Q: What does rev-vdW-DF2//r²SCAN+rVV10 give for the reaction Si2H6 → SiH2(SiH3)* + H* on amorphous HfO2 with 6.7 OH per nm² (1.19 nm² cell) (remark: not checked against measurements; one patch of a glass that a learned potential made; other bonds change too)?
A: The reaction energy (from the separated reactants to the adsorbed products, with the surface annealed) is 0.12 eV.

Task: estimate the r²SCAN+rVV10 result for HfCl4 adsorbed on a full inhibitor layer of thiophene (bound by thiophene → C4H3S* + ½ H2; 4.7 per nm²) on pristine Cu(111) (1.48 nm² cell).
Answer: shortest distance from the molecule's Hf to an inhibitor's C 2.85 Å, height of the precursor's Hf above the undisturbed layer's top heavy atom 2.0 Å and net Bader charge of the adsorbed molecule -0.08 e

Task: estimate the r²SCAN+rVV10 result for the reaction Cu(hfac)2 → C10HCuF12O4* + H* (by C-H scission; Cu(hfac)2 = bis(hexafluoroacetylacetonato)copper) at a full inhibitor layer of (dimethylamino)trimethylsilane (bound by SiMe3(NMe2) → SiC5H14N* + ½ H2; 1.9 per nm²) on pristine Ru(0001) (1.57 nm² cell) (remark: an unconfirmed saddle; the inhibitors move aside, over an unknown barrier).
Answer: reacting C-H distance at the transition state 1.70 Å, reacting H-Ru distance at the transition state 1.64 Å and reacting C-Ru distance at the transition state 2.25 Å

Task: estimate the optB88-vdW//r²SCAN+rVV10 result for the reaction MoCl5 → MoCl5* (in which the surface's O-H bond parts) on GaN(0001) slab in which three of every four top gallium atoms carry OH and the fourth carries H₂O (1.05 nm² cell) (remark: r2SCAN+rVV10 missed its lab check on barriers; from a constrained structure, not a true saddle; the polar slab has an unscreened field; the slab has a lower form).
Answer: transition-state energy (relative to the separated reactants) -0.56 eV

Q: What does r²SCAN+rVV10 give for the reaction MoF6 → MoF5* + F* at a full inhibitor layer of butanethiol (bound by BuSH → C4H9S* + ½ H2; 5.9 per nm²) on pristine Mo(110) (1.54 nm² cell) (remark: not checked against measurements; the inhibitors move aside, over an unknown barrier; the top may be a constrained point on the way into the layer)?
A: The transition-state energy (relative to the separated reactants) is -0.17 eV and the shift of the transition-state energy by the inhibitor (inhibited less uninhibited surface, each at its best site) is 3.21 eV.

Task: estimate the r²SCAN+rVV10 result for a full inhibitor layer of octylphosphonic acid (bound by OctPO3H2 → PC8H18O3* + ½ H2) on bare TiN(100) slab (1.78 nm² cell, 5.0 molecules per nm²) (remark: its electronic state is in doubt; the layer may not be full).
Answer: mean length of the O-Ti bonds to the surface 2.05 Å, mean Bader charge of a molecule's largest adsorbed fragment -0.70 e and change in the cell's dipole moment from the uninhibited surface (positive if its positive end points outward) -0.38 e Å

Q: What does transition-state theory on rev-vdW-DF2//r²SCAN+rVV10 give for bis(ethylcyclopentadienyl)ruthenium adsorbed on a full inhibitor layer of (tert-butyl)(dimethylamino)dimethylsilane (bound by SiMe2(tBu)(NMe2) + H* → SiC6H15* + C2H7N; 2.1 per nm²) on amorphous SiO2 with 4.1 OH per nm² (1.45 nm² cell) (remark: not checked against measurements; one patch of a glass that a learned potential made; the slab has a lower form; with estimated vibrations)?
A: The Arrhenius activation energy of molecular desorption (250 °C) is 0.66 eV, the log10 of the rate constant of molecular desorption in s⁻¹ (150 °C) is 10.4, the log10 of the rate constant of molecular desorption in s⁻¹ (250 °C) is 11.9 and the log10 of the rate constant of molecular desorption in s⁻¹ (350 °C) is 12.9.

Task: estimate the transition-state theory on optB88-vdW//r²SCAN+rVV10 result for the reaction Ta(NMe2)5 → Ta(NMe2)4* + NMe2* (Ta(NMe2)5 = pentakis(dimethylamido)tantalum) at a full inhibitor layer of bis(dimethylamino)dimethylsilane (bound by SiMe2(NMe2)2 → SiC4H12N* + C2H6N*; 1.3 per nm²), less one molecule per cell, on clean distorted cubic-phase TaN(100) (1.54 nm² cell, gas at 10 Pa) (remark: not checked against measurements; from a constrained structure, not a true saddle; its electronic state is in doubt; the ideal slab's distortion is peculiar to this cell; the product can fall back, so it assumes a further step that takes 1 s; with estimated vibrations).
Answer: log10 of the net rate per site in s⁻¹, ignoring competing reactions (150 °C) 0.5, log10 of the net rate per site in s⁻¹, ignoring competing reactions (250 °C) -0.5 and log10 of the net rate per site in s⁻¹, ignoring competing reactions (350 °C) -3.2

Q: What does r²SCAN+rVV10 give for WCl5 adsorbed on a full inhibitor layer of aniline (bound by aniline → C6H6N* + ½ H2; 2.7 per nm²), less one molecule per cell, on pristine W(110) (1.48 nm² cell) (remark: not checked against measurements)?
A: The molecular adsorption energy (negative if bound) is -5.02 eV.

Task: estimate the transition-state theory on HSE06-D3(BJ)//r²SCAN+rVV10 result for TiCl4 adsorbed on a full inhibitor layer of (dimethylamino)trimethylsilane (bound by SiMe3(NMe2) + H* → SiC3H9* + C2H7N; 3.4 per nm²) on a-TiO₂ with a surface OH coverage of 4.1 per nm² (1.46 nm² cell) (remark: not checked against measurements; one patch of a glass that a learned potential made; with estimated vibrations).
Answer: Arrhenius activation energy of molecular desorption (250 °C) 1.25 eV, log10 of the rate constant of molecular desorption in s⁻¹ (150 °C) 3.4, log10 of the rate constant of molecular desorption in s⁻¹ (250 °C) 6.2 and log10 of the rate constant of molecular desorption in s⁻¹ (350 °C) 8.2

Task: estimate the transition-state theory on rev-vdW-DF2//r²SCAN+rVV10 result for HfCl4 adsorbed on a full inhibitor layer of aniline (bound by aniline → aniline*; 1.3 per nm²) on pristine Ir(111) (1.59 nm² cell, gas at 10 Pa) (remark: not checked against measurements; with estimated vibrations).
Answer: log10 of the equilibrium fractional coverage by the intact molecule, ignoring reactions (250 °C) 0.0

Q: What does rev-vdW-DF2//r²SCAN+rVV10 give for the reaction MoCp2H2 → MoH(C5H5)2* + H* (MoCp2H2 = bis(cyclopentadienyl)dihydridomolybdenum) on a-Ta₂O₅ with a surface OH coverage of 4.7 per nm² (1.27 nm² cell) (remark: not checked against measurements; one patch of a glass that a learned potential made; the slab has a lower form)?
A: The reaction energy (from the separated reactants to the adsorbed products) is -0.09 eV.

Q: What does r²SCAN+rVV10 give for H2O adsorbed on a full inhibitor layer of pyridine (bound by pyridine → C5H4N* + H*; 3.8 per nm²) on clean C54-TiSi₂(001) surface (1.57 nm² cell) (remark: the slab has a lower form)?
A: The shortest distance from the molecule's O to the surface's Ti is 2.21 Å and the net Bader charge of the adsorbed molecule is -0.03 e.

Task: estimate the transition-state theory on HSE06-D3(BJ)//r²SCAN+rVV10 result for the reaction MoO2(acac)* + H2 → MoHO(OH)(acac)* on hydroxylated monoclinic ZrO2(-111), with 4.5 bridging OH per nm², carrying the product of O-H* + MoO2(acac)2 → O-MoO2(acac)* + Hacac (1.33 nm² cell, gas at 10 Pa) (remark: not checked against measurements; with estimated vibrations).
Answer: log10 of the rate constant of the reaction from the adsorbed state in s⁻¹ (250 °C) -2.5

Task: estimate the RPBE//r²SCAN+rVV10 result for the reaction aniline → C6H6N* + H* (by C-H scission) on clean (111) face of CoSi₂ exposing a Si-Co-Si triple layer (1.10 nm² cell) (remark: not checked against measurements).
Answer: reaction energy (from the separated reactants to the adsorbed products, with the surface annealed) 0.41 eV

Task: estimate the transition-state theory on HSE06-D3(BJ)//r²SCAN+rVV10 result for the reaction Mo(PhEt)2 → Mo(PhEt)* + PhEt (Mo(PhEt)2 = bis(ethylbenzene)molybdenum) on amorphous Si₃N₄ bearing 4.3 fluorine atoms and 4.3 NH groups per square nanometer (1.16 nm² cell, gas at 10 Pa) (remark: r2SCAN+rVV10 missed its lab check on sticking probabilities; a lower path may exist; an upper limit; crowded by its periodic images; from a constrained structure, not a true saddle; its edge-sharing tetrahedra may be unusually reactive; one patch of a glass that a learned potential made; the slab has a lower form; with estimated vibrations).
Answer: Arrhenius activation energy of the reaction from the adsorbed state (250 °C) 2.08 eV and log10 of the rate constant of the reaction from the adsorbed state in s⁻¹ (250 °C) -9.0